{"formula": "Cu1 In1 S4 Si1", "sg": "I-4", "xc": "AM05", "volume [Å³/atom]": 21.6}